[optB86b-vdW] Ti2Sn6S2AsSe13 (Cm): density of states within about 0.4 eV of the Fermi energy = 0.329 states/eV per atom
[DFT-r2SCAN] SrSO2 (Aea2): bulk modulus K = 60 GPa
[DFT-PBEsol] (100) RhPt2Zn surface (I4/mmm), 3.8 Å film: total magnetic moment per atom = 0.00 Bohr magnetons per atom
[r²SCAN+SOC] (110) LaYInGa surface (P4mm), 10.4 Å film: density of states within about 0.2 eV of the Fermi energy = 0.802 states/eV per atom